DFT (r2SCAN) run on phenakite (Be2SiO4) finished: energy of formation = -3.0 eV per atom [experiment: formation enthalpy -512.5 kcal/mol, or -3.175 eV/atom (phenacite, 298 K)]
DFT (r2SCAN) run on Pd8Fe3 in I4/mmm finished: energy of formation = -0.1 eV per atom
DFT (r2SCAN) run on Ga8Se in I4/mmm finished: energy of formation = 0.2 eV per atom
DFT (r2SCAN) run on Nb2ZrMgO8 in P2 finished: energy of formation = -3.2 eV per atom
hybrid DFT (HSE06) run on ordered Mg0.25Zn0.75O in Cm finished: energy of formation = -1.8 eV per atom
r²SCAN+rVV10 run on InCu2S3 in Cc finished: energy of formation = -0.5 eV per atom
hybrid DFT (HSE06) run on AlN in F-43m finished: energy of formation = -1.5 eV per atom [experiment: AlN (hexagonal, P63mc): formation enthalpy -318 kJ/mol (298 K)]
r²SCAN+rVV10 run on SnKP in P6_3mc finished: energy of formation = -0.5 eV per atom
DFT (r2SCAN) run on RePO5 in C2/c finished: energy of formation = -2.0 eV per atom
DFT (r2SCAN) run on cubic perovskite CsCaF3 in Pm-3m finished: energy of formation = -3.8 eV per atom
r²SCAN+rVV10 run on Sc2In4O9 in P-3c1 finished: energy of formation = -2.5 eV per atom
DFT (r2SCAN) run on Nb2Tl4O7 in P-3m1 finished: energy of formation = -1.9 eV per atom
DFT (r2SCAN) run on Ba2YMoO6 in Fm-3m finished: energy of formation = -3.1 eV per atom
DFT (r2SCAN) run on SnGaAgSe4 in I-4 finished: energy of formation = -0.5 eV per atom
DFT (r2SCAN) run on Al3Co4Fe in P4/mmm finished: energy of formation = -0.4 eV per atom
DFT (r2SCAN) run on MoSi2-type Al2Fe finished: energy of formation = -0.3 eV per atom [experiment: Al2Fe (P-1): formation enthalpy -81.59 kJ/mol (298 K)]
DFT (r2SCAN) run on delafossite CuLaO2 finished: energy of formation = -2.5 eV per atom
DFT (r2SCAN) run on β-SnNa finished: energy of formation = -0.3 eV per atom [experiment: formation enthalpy -12 kcal/mol (298 K)]
r²SCAN+U run on V3SrO7 in Pmmn finished: energy of formation = -2.7 eV per atom
r²SCAN+rVV10 run on Ga4Se3 in Pnnm finished: energy of formation = -0.5 eV per atom
r²SCAN+rVV10 run on kyanite (Al2SiO5) finished: energy of formation = -3.3 eV per atom [experiment: formation enthalpy -2594.2 kJ/mol (kyanite, 298 K, assessed for consistency with phase equilibria)]
DFT (r2SCAN) run on Hf7B6CN2 in Cmmm finished: energy of formation = -1.2 eV per atom
DFT (r2SCAN) run on NbNaO3 in Pnma finished: energy of formation = -2.7 eV per atom [experiment: NbNaO3 (Pbcm): formation enthalpy -1315.9 kJ/mol (298 K)]
DFT (r2SCAN) run on NiCr2S4 in C2/m finished: energy of formation = -0.9 eV per atom